DFT results

| formula | space group | functional | result |
|---|---|---|---|
| I2Pb4Te3 | C2/m, monoclinic | r2SCAN+rVV10 | band centre from the valence band top (filled shells, Te 5p) -1.87 eV; electrons per atom (filled shells, I 5p) 5.3; band centre from the valence band top (filled shells, I 5p) -2.39 eV |
| C18H18BNO | P-1 | r2SCAN+rVV10 | distance to the next valence band 0.04 eV |
| Hf2NZn | P63/mmc, hexagonal | r2SCAN | interband ε2 (3 eV) 13; interband ε2 (5 eV) 4.7 |
| Au8Mg2Y | C2/m, monoclinic | r2SCAN | formation energy -0.5 eV per atom |
| GaLa2Si3 | Imm2, orthorhombic | r2SCAN | formation energy -0.8 eV per atom |
| (C6H10N2)Cl2 | P-1 | r2SCAN+rVV10 | energy above hull 147 meV/atom; cohesive energy 4.40 eV/atom; density 1.57 g/cm³ |
| Cs2CdHfTe4 | Fddd | r2SCAN+rVV10 | band centre from the valence band top (filled shells, Te 5s) -10.13 eV; electrons per atom (filled shells, Te 5p) 4.8; band centre from the valence band top (filled shells, Te 5p) -1.44 eV |
| Hf2MoO12P2 | Pbcn, orthorhombic | r2SCAN | mean Bader charge (Hf) 2.85 e; mean Bader charge (Mo) 2.80 e; mean Bader charge (P) 3.93 e; mean Bader charge (O) -1.36 e |